crystal  space group  system  theory  result
CuCPS  #8  -  r²SCAN  energy per atom referenced to the R3m-ordered phase with 40% unlike pairs -40.03 meV/atom; DOS within ~0.4 eV of EF 0.115 states/eV per atom
ordered Ba0.5Sr0.5LaNO  #160  R3m-ordered, unlike-pair fraction 30%  SevenNet-l3i5 (machine-learned potential)  energy per atom referenced to the R3m-ordered phase with 40% unlike pairs 29.75 meV/atom
ZrTeFI  #6  -  rVV10  energy per atom referenced to the R3m-ordered phase with 40% unlike pairs 12.95 meV/atom
ordered Mg0.25Hg0.5Zn0.25Te  #160  R3m-ordered, unlike-pair fraction 30%  GGA-PBEsol  energy per atom referenced to the R3m-ordered phase with 40% unlike pairs -0.048 meV/atom